DFT results

Compound, Space group, Case, Theory, Energy of formation [eV/atom]
ZrVO4, Pmc21, spins ferromagnetic, DFT (PBEsol), -2.80